Simulation summary

Formula  Symmetry  Case  Method  Remark  Result
intermetallic IrAl3(0001) surface  #194  film 7.7 angstroms in thickness  HSE06  doubtful: it includes the strain energy of another functional's geometry  γ_surf 1.64 J/m2
HfMn5O6 (hafnium manganese oxide)  #174  -  HSE03  not the ground state  near-Fermi-level density of states (DOS, window half-width ≈ 0.4 eV) 0.127 states/eV per atom; spin polarization P close to the Fermi level -76.47 %; highest spin moment of any atom 4.460 μ_B; ΔH_mix relative to HfO (P-62m) and MnO (P-62m) -118.6 meV per atom
AlGeP(11-20) surface  #156  film 3.9 angstroms in thickness  LDA  -  electron affinity (EA) 4.22 eV
Cu2ZnSnSe4 (copper zinc tin selenide)  #121  Hf-for-Sn substitution (HfSn), site fraction 1/5  MACE-MPA-0 (machine-learned potential)  -  substitution energy -1.80 eV
BaMgS2 (barium magnesium sulfide)  #59  (010) face, film 12.5 angstroms in thickness  r2SCAN  -  ionisation energy 4.77 eV
HfZr2TaN4 (hafnium zirconium tantalum nitride)  #156  neutral Ta vacancy defect (VTa), 32-atom supercell, elemental reference states  r2SCAN  -  defect formation energy 2.60 eV
Hf4AlC2Se  P-6m2  (11-20) surface, 8.3 Å film  r²SCAN+SOC  doubtful: it includes the strain energy of another functional's geometry  γ_surf 2.21 J/m2
ordered In0.5Ga0.5As0.875Sb0.125  #6  -  r2SCAN  -  cell parameter a 7.273 Å; cell parameter along the b axis 4.193 Å; lattice constant c 13.84 Å
Ni6Zn2N (nickel zinc nitride)  #225  -  PET-OMat-S (machine-learned potential)  -  average volume per atom 10.8 A^3/atom
YScInN3 (yttrium scandium indium nitride)  #59  Pb-for-In substitution (PbIn), site fraction 1/8  r2SCAN  -  cell parameter a 3.330 Å; cell parameter along the b axis 4.734 Å; lattice constant c 9.933 Å; average of the 6 shortest interatomic distances from the doping site 2.460 Å; change in average atomic volume 1.112 %
Rb2LiCrBr6  P-3m1  (10-10) surface, 18.9 Å film  r2SCAN  -  electron affinity (EA) 3.81 eV
ordered CuIn0.5Al0.5SSe  #5  neutral Al vacancy defect (VAl), 32-atom supercell, elemental reference states  rMS-RPBEl  doubtful: it includes the strain energy of another functional's geometry  defect formation energy 3.31 eV
SrMg2O3 (strontium magnesium oxide)  #71  (010) face, film 8.3 angstroms in thickness  HSE06  -  mean NN distance 2.087 Å; slab thickness between the outermost nuclei 6.350 Å; shortest interatomic distance 1.963 Å
BaCa2P2 (barium calcium phosphide)  #164  (10-11) face, film 3.6 angstroms in thickness  r2SCAN  -  ionisation energy 3.30 eV
L12 Ni3Sn  -  Ir-for-Ni substitution (IrNi), 16.7% Ir substitution  MVS  -  near-Fermi-level density of states (DOS, window half-width ≈ 0.4 eV) 0.947 states/eV per atom
antifluorite Mg2Si  -  Ca-for-Mg substitution (CaMg), site fraction 1/16  r2SCAN  -  substitution energy -0.18 eV
intermetallic Ta6PdRhPt4  #139  -  MS0  -  near-Fermi-level density of states (DOS, window half-width ≈ 0.4 eV) 0.557 states/eV per atom
intermetallic Ir3InAl2  #123  -  PBEsol  -  lowest zone-center optical phonon frequency (negative if imaginary) 69.39 cm⁻¹
intermetallic RhPtGa4  #123  Zn-for-Ga substitution (ZnGa), site fraction 1/16  r2SCAN  -  near-Fermi-level density of states (DOS, window half-width ≈ 0.4 eV) 0.415 states/eV per atom
Cs2PtCl4 (cesium platinum chloride)  #123  neutral Cl vacancy defect (VCl), supercell size: 28 atoms  r2SCAN  -  net spin magnetic moment per cell 1 μ_B; highest spin moment of any atom 0.535 μ_B
Y3PSb2  I4/mmm  -  LDA  -  near-Fermi-level density of states (DOS, window half-width ≈ 0.2 eV) 0.134 states/eV per atom
intermetallic Nb4Ru5Ir  #2  neutral Ir-on-Nb antisite defect (IrNb) (12-fold site), supercell size: 30 atoms  r2SCAN  -  mean outward displacement of first-shell atoms from the defect site -0.054 Å; largest displacement of a host atom 0.495 Å
Ge2SnSi3C6  P1  -  r2SCAN  -  m_e* 0.34 m_e
Ir3B2 (iridium boride)  #43  (010) face, film 6.0 angstroms in thickness  HSE06  -  calculated VBM–CBM gap 0.00 eV
intermetallic Co3Pt2Ni3  #115  -  r²SCAN+rVV10  -  near-Fermi-level density of states (DOS, window half-width ≈ 0.4 eV) 0.799 states/eV per atom; spin polarization P close to the Fermi level -66.51 %; highest spin moment of any atom 2.143 μ_B
Ir4CoAl5  P4/mmm  Cu substituting for Co, 1 in 4  PBEsol  -  substitution energy 0.90 eV
SnPtO4  -  neutral O vacancy (next to 1 Pt and 2 Sn) in a sheet, 36-atom cell  HSE06  -  calculated widest band gap in the vicinity of the Fermi level 2.904 eV; calculated energy gap between occupied and unoccupied states 2.904 eV
Hf3Ni2Zn9  Immm  (010) surface, 9.1 Å film  vdW-DF  -  near-Fermi-level density of states (DOS, window half-width ≈ 0.2 eV) 0.622 states/eV per atom
Ta2VFe  Fm-3m  (110) surface, 8.7 Å film  PBEsol  -  work function φ 4.69 eV
PdNiGe (palladium nickel germanide)  #129  Mn-for-Ni substitution (MnNi), site fraction 1/8  vdW-DF  -  near-Fermi-level density of states (DOS, window half-width ≈ 0.4 eV) 0.333 states/eV per atom; spin polarization P close to the Fermi level -37.46 %; net spin magnetic moment per cell 2.53 μ_B; highest spin moment of any atom 2.534 μ_B
ZnSbI  C2/c  In substituting for Zn, 1 in 10  r²SCAN+D3(BJ)  doubtful  substitution energy 0.98 eV
ordered In3Te1.5Se0.5S2  #1  -  PET-OMat-S (machine-learned potential)  -  polycrystalline shear wave velocity 1.798 km s⁻¹; θ_D from elastic constants 199.1 K